[ωB97M-V//ωB97X-D3(BJ)] gaseous GaH(NMe2)⁺, cation of: (dimethylamido)hydridogallium: spin multiplicity of the lowest electronic state = 1
[ωB97M-V//ωB97X-D3(BJ)] gaseous Mo(CH2SiH2CH2SiH2N(CH3)2)(N(CH3)2)3: spin multiplicity M of the ground electronic state = 1
[ωB97M-V//ωB97X-D3(BJ)] gaseous Te(SiH3)⁻, anion of: (silyl)tellurium: spin multiplicity of the lowest electronic state = 1
[ωB97M-V//PBE0-D3(BJ)] gaseous MoOF2: spin multiplicity (2S + 1) of the lowest-energy spin state = 3
[ωB97M-V//ωB97X-D3(BJ)] gaseous V(NEtMe)4⁺, cation of: tetrakis(ethylmethylamido)vanadium: spin multiplicity of the lowest electronic state = 1
[ωB97M-V//ωB97X-D3(BJ)] gaseous Si(OCH3)3(CH2CHCH3): spin multiplicity M of the ground electronic state = 2
[ωB97M-V//ωB97X-D3(BJ)] gaseous Mo(allyl)(CO)2, name: (allyl)dicarbonylmolybdenum (remark: a ground state's spin is unsure): spin multiplicity of the lowest electronic state = 2
[ωB97M-V//ωB97X-D3(BJ)] gaseous Ni(MeCp)⁺, cation of: (methylcyclopentadienyl)nickel (remark: a ground state's spin is unsure): spin multiplicity of the lowest electronic state = 3
[ωB97M-V//ωB97X-D3(BJ)] gaseous TaCl(NMe2)⁻, anion of: chloro(dimethylamido)tantalum (remark: a ground state's spin is unsure): spin multiplicity of the lowest electronic state = 3
[ωB97M-V//ωB97X-D3(BJ)] gaseous ReO2Br⁻, anion of: bromodioxorhenium: spin multiplicity of the lowest electronic state = 2
[ωB97M-V//ωB97X-D3(BJ)] gaseous IrCl3Br⁻, anion of: bromotrichloroiridium: spin multiplicity of the lowest electronic state = 3
[ωB97M-V//PBE0-D3(BJ)] gaseous HfH (remark: spin-orbit coupling is treated only roughly): ground-state spin multiplicity, M = 2S + 1 = 2
[ωB97M-V//PBE0-D3(BJ)] gaseous CuBr: ground-state spin multiplicity, M = 2S + 1 = 1
[ωB97M-V//ωB97X-D3(BJ)] gaseous GeOF⁻, anion of: fluorooxogermanium: spin multiplicity of the lowest electronic state = 1
[ωB97M-V//ωB97X-D3(BJ)] gaseous BiMe2⁺, cation of: dimethylbismuth: spin multiplicity of the lowest electronic state = 1
[ωB97M-V//ωB97X-D3(BJ)] gaseous CoMe(CO)2⁻, anion of: dicarbonyl(methyl)cobalt (remark: spin-contaminated): spin multiplicity of the lowest electronic state = 2